{"compound": "Zn2SnO4 (P4122) doped with W on 6.25% of the Sn sites (7.7×10²⁰ cm⁻³)", "system": "periodically repeated neutral dopants, lattice constants fixed at the undoped r2SCAN values, no SOC", "method": "TASK on r²SCAN geometries", "remark": "not checked against measurements; dopant states pin the Fermi level, so the carrier count is an estimate", "mean energy of the third-lowest majority-spin W d level in the conduction band above the valence band edge [eV]": 4.03, "bottom of the third-lowest majority-spin W d level in the conduction band (above the valence band edge) [eV]": 4.01, "top of the third-lowest majority-spin W d level in the conduction band (above the valence band edge) [eV]": 4.05, "occupancy of the third-lowest spin-majority W-derived d level within the CB [%]": 0.0, "share on W of the third-lowest majority-spin W d level in the conduction band [%]": 73}